At the GGA-PBEsol level, a H_O center (site 3 of 6) in Al3GaO6 in #8 (1 in 24) shows a substitutional energy of 7.03 eV.
At the r²SCAN level, Se substituting for S (site 4 of 5) in a sheet of Nb2W2MoS10 (1 in 20) shows a substitutional energy of 0.40 eV.
At the PW91 level, an In_Ge center (site 1 of 2) in Ge3Se8Sn in #81 (1 in 6) (remark: doubtful: it includes the strain energy of another functional's geometry) shows a substitutional energy of 0.41 eV.
According to GGA-PBEsol, a Hf_Ti center in Mo2TaTi in #225 (1 in 8) has a substitutional energy of 0.23 eV.
According to PBEsol+D3, a B_Si center in GeMg2N4Si in #4 (1 in 4) (remark: doubtful: it includes the strain energy of another functional's geometry) has a substitutional energy of 3.40 eV.
According to MACE-MPA-0 (machine-learned potential), Bi substituting for Mo (site 1 of 3) in Mo3ReS8 in Pmm2 (1 in 6) (remark: doubtful: it includes the strain energy of another functional's geometry) has a substitutional energy of 6.23 eV.
According to r²SCAN, a Cl_S center in cubic zinc(II) sulfide (1 in 16) has a substitutional energy of 2.06 eV.
According to AM05, Sr substituting for Cs in CsCdF3 in R-3m (under +3% of biaxial strain in the (111) plane (on the ordered crystal's own axes), 1 in 8) (remark: doubtful) has a substitutional energy of -0.80 eV.
At the DFT-LDA level, an As_Te center (next to 3 Mo) in MoTe4W in #187 (1 in 16) (remark: doubtful: it includes the strain energy of another functional's geometry) shows a substitutional energy of 0.75 eV.
At the MACE-MPA-0+D3(BJ) (machine-learned potential) level, a Mg_Al center (6-fold site) in Al2N6Sc3Y in #5 (1 in 6) shows a substitutional energy of 0.54 eV.
At the GGA-PBE level, a Ta_Hf center (next to 6 C) in C3Hf4N in #221 (1 in 16) (remark: doubtful) shows a substitutional energy of 0.50 eV.
At the PET-MAD-S 1.6 (machine-learned potential) level, Nb substituting for W (site 1 of 3) in W3MoO12 in P4 (1 in 6) shows a substitutional energy of -0.07 eV.
According to GGA-PBE, a Se_S center (site 2 of 5) in Cd2HgS5Zn2 in #8 (1 in 15) has a substitutional energy of 0.01 eV.
At the MACE-MPA-0 (machine-learned potential) level, a Sb_Te center (site 4 of 4) in Mo4SSe3Te4 in #156 (1 in 12) (remark: doubtful: it includes the strain energy of another functional's geometry) shows a substitutional energy of 0.87 eV.
According to PET-OMAD-S (machine-learned potential), a P_As center (site 2 of 6) in As3GaIn2 in #156 (1 in 18) has a substitutional energy of -0.05 eV.
At the DFT-LDA level, a Te_I center in InI (indium monoiodide) in #63 (1 in 12) shows a substitutional energy of 1.42 eV.
At the GGA-PBE level, a Sb_Si center (site 1 of 2) in GeN4Si2 in #9 (1 in 8) (remark: doubtful) shows a substitutional energy of 5.21 eV.
At the WC level, B substituting for Si (site 2 of 4) in Si6CGe5 in Pmm2 (1 in 12) (remark: doubtful: it includes the strain energy of another functional's geometry) shows a substitutional energy of 1.58 eV.
According to WC, a Cd_In center in InPd in #166 (1 in 16) (remark: doubtful: it includes the strain energy of another functional's geometry) has a substitutional energy of -0.10 eV.
At the revPBE level, a Se_Br center (site 2 of 2) in CsBrF4 (caesium tetrafluorobromate) in #12 (1 in 4) (remark: doubtful: it includes the strain energy of another functional's geometry) shows a substitutional energy of -1.30 eV.
At the BLYP level, an In_Zn center in GeNa2O4Zn in #12 (1 in 4) (remark: doubtful: it includes the strain energy of another functional's geometry) shows a substitutional energy of 1.32 eV.
According to r²SCAN, a S_N center in MgGeN2 (magnesium germanium nitride) in #166 (1 in 14) has a substitutional energy of 3.23 eV.
At the MACE-MPA-0 (machine-learned potential) level, a Ge_P center in Al2NP in #156 (1 in 9) shows a substitutional energy of 2.00 eV.
At the GGA-PBE level, Ge substituting for Si in LuRu2Si2 in I4/mmm (1 in 10) shows a substitutional energy of 0.70 eV.